With r2SCAN on HSE06 geometries, we obtain for Ga on the P site in zinc blende InP [F-43m, cubic] (charge 0, spin 1, about C3v symmetry, nucleus: In with 4 P at 2.55 to 2.56 Å, 6.55 Å from the atom with the most spin, mean of 3 alike) (remark: the ground state is unsure) a Voronoi spin population of the atom of 0.007 electrons.